{"compound": "YMn2Si2C", "space_group": "P4/mmm, #123", "method": "DFT-r2SCAN", "electronic DOS at the Fermi energy [per eV per atom]": 0.33}
{"compound": "WRhP2", "space_group": "P63/mmc", "method": "DFT-r2SCAN", "electronic DOS at the Fermi energy [per eV per atom]": 0.44}
{"compound": "eta-carbide-type Mo3Co3N", "method": "DFT-r2SCAN", "electronic DOS at the Fermi energy [per eV per atom]": 0.64}
{"compound": "Sr2Pd3Sb3", "space_group": "Immm, #71", "method": "r²SCAN+rVV10", "electronic DOS at the Fermi energy [per eV per atom]": 0.28}